DFT results

1. low-cristobalite SiO₂(101) (single-silanol coverage: 4.9 nm⁻²), band of the bend of OH bonded to Si (the highest in wavenumber of 4 such; one mode per cell) at the reacting site after the step O-Ru(C5H5)* + HCOOH → O-Ru(O2CH)* + CpH (earlier: RuCp2 binds at O-H and loses Cp as CpH), 1.6 nm² cell: r²SCAN+rVV10 (remark: such values missed their lab check in r2SCAN+rVV10; the product may have lower forms) harmonic vibrational frequency 1060 cm-1, harmonic band position after H → D exchange 790 cm-1